Formula & Space group & System & Functional & Mean E$_{surf}$ [J/m^2] & Isotropic part of the mean tensile surface stress [N/m] \\
\hline
Ag$_{2}$CdSnSeS$_{3}$(11$\bar{2}$) slab & Cm, no. 8 & Ag-terminated, with S beneath and, on the other side, Se-terminated, with Sn beneath & r2SCAN+rVV10 & 0.55 & 0.3 \\
Ni$_{8}$Pd(110) slab & I4/mmm, no. 139 & Ni$_{2}$Pd-terminated, with 3 Ni beneath and, on the other side, terminated by 3 Ni, with 3 Ni beneath & DFT (r2SCAN) & 2.26 & 2.3 \\
Mn$_{5}$SiB$_{2}$(001) slab & I4/mcm, no. 140 & Si-terminated, with 2 Mn beneath and, on the other side, terminated by 2 Mn, with MnB$_{2}$ beneath & DFT (r2SCAN) & 2.15 & 0.4 \\
Mg$_{3}$Ir$_{3}$Si$_{8}$(111) slab & F$\bar{4}$3m, no. 216 & terminated by 3 Ir, with Si beneath and, on the other side, Mg-terminated, with 6 Si beneath & DFT (r2SCAN) & 1.22 & 0.3 \\
Ti2V2C3 & C2/m & (100) surface, ending in C over Ti and, on the other side, ending in Ti over V & DFT (r2SCAN) & 3.56 & -1.0 \\
Zr2GaC & R-3m & (10-11) surface, ending in Ga over Zr and, on the other side, ending in Zr over C & DFT (r2SCAN) & 2.12 & 0.7 \\
monoclinic ruthenium tetraphosphide(001) slab & - & P-terminated, with Ru beneath and, on the other side, terminated by 2 P, with P beneath & DFT (r2SCAN) & 1.82 & 2.1 \\
CsV$_{2}$OS$_{2}$(101) slab & P4/mmm, no. 123 & S-terminated, with CsV beneath and, on the other side, VO-terminated, with S beneath & DFT (r2SCAN) & 0.79 & 1.2 \\
DyMnB4 & Pbam & (100) surface, ending in B (out of DyMnB) over B, DyMn (out of DyMnB), B, B, B, B, DyMnB, B, B, DyMnB and B & DFT (r2SCAN) & 3.04 & 1.5 \\
Cd$_{4}$TeSe$_{2}$S(110) slab & I$\bar{4}$2m, no. 121 & Cd-terminated, with 2 Se beneath and, on the other side, Cd$_{2}$TeS-terminated, with Cd beneath & r2SCAN+rVV10 & 0.46 & 0.2 \\
Ni$_{8}$N(100) slab & Fm$\bar{3}$m, no. 225 & terminated by 4 Ni, with Ni$_{4}$N beneath and, on the other side, Ni$_{4}$N-terminated, with 4 Ni beneath & DFT (r2SCAN) & 2.04 & 2.7 \\
Hf4AlSi4 & C2/m & (001) surface, ending in Al over HfSi and, on the other side, ending in HfSi over HfSi and HfSi & DFT (r2SCAN) & 1.69 & 1.8 \\